r²SCAN run on Sc3AuN (C2/c, no. 15) finished: plasma frequency = 2.84 eV, root-mean-square Fermi velocity = 2.62 ×10⁵ m/s, ρ0 × λ = 18.5 ×10⁻¹⁶ Ω m², lowest plasma frequency ωp = 2.70 eV, maximum plasma frequency = 3.05 eV, resistivity scaling figure of merit ρλ for the best axis = 15.9 ×10⁻¹⁶ Ω m²
r2SCAN+rVV10 shifted to the HSE06 gap run on Cs5InCl6 (C2/m, no. 12) finished: energy at which direct absorption first reaches 1 per micrometre = 4.89 eV, theoretical onset–gap separation (E_onset − E_gap) = 0.01 eV, energy at which direct absorption first reaches 10 per micrometre = 4.98 eV, direct absorption coefficient at 589 nm = 0.00 per μm, photovoltaic efficiency limit of a 0.5 μm film from direct optical transitions = 0.0 %
r2SCAN+rVV10 run on MnZrSe3 (P21/m, no. 11) finished: theoretical lowest direct bandgap = 0.42 eV
r²SCAN run on YbCoGeH (P4/nmm, no. 129) finished: DOS at the Fermi level (SOC included) = 1.64 per eV per atom
r²SCAN run on Y2As4O9 (P-1, no. 2) finished: mean Y Bader volume = 12.3 Å^3, mean As Bader volume = 18.0 Å^3, mean O Bader volume = 13.9 Å^3
r²SCAN run on Ca2PF (Pmmn, no. 59) finished: electron mass parallel to the a-axis = 0.23 m0, electron effective mass along b = 0.31 m0, c-axis electron effective mass = 5.4 m0
r²SCAN run on La3Cu2Au3 (Cmcm) finished: imaginary dielectric function ε2 (interband only) at 0.5 eV = 94, imaginary dielectric function ε2 (interband only) at 0.75 eV = 63, imaginary dielectric function ε2 (interband only) at 1 eV = 47, imaginary dielectric function ε2 (interband only) at 1.25 eV = 31, imaginary dielectric function ε2 (interband only) at 1.5 eV = 20, imaginary dielectric function ε2 (interband only) at 2 eV = 11
r²SCAN run on Sr2Pt4In3Ge (P-4m2, no. 115) finished: plasma frequency = 4.26 eV, root-mean-square Fermi velocity = 6.18 ×10⁵ m/s, ρ0 × λ = 17.4 ×10⁻¹⁶ Ω m², lowest plasma frequency ωp = 2.76 eV, maximum plasma frequency = 4.84 eV, resistivity scaling figure of merit ρλ for the best axis = 13.7 ×10⁻¹⁶ Ω m²
r2SCAN+U+rVV10 run on V6O5F19 (Cm, no. 8) finished: total magnetic moment per atom = 0.00 Bohr magnetons per atom
r²SCAN run on NaBa3BiO6 (R-3c, no. 167) finished: sodium electric field gradient (Vzz) = -1.06 ×10²¹ V/m², Na quadrupolar asymmetry parameter ηQ = 0.00, magnitude of the Na quadrupole coupling constant = 2.65 MHz, highest pure quadrupole resonance frequency of sodium = 1.33 MHz, barium electric field gradient (Vzz) = -9.80 ×10²¹ V/m², Ba quadrupolar asymmetry parameter ηQ = 0.58
r²SCAN run on TiFe6Sn6 (P6/mmm, no. 191) finished: absolute value of the spin moment μS at the Fe site (SOC included) = 2.69 μ_B
r²SCAN run on Na3Cr2TiSe6 (C2/m, no. 12) finished: effective mass of electrons = 1.40 m0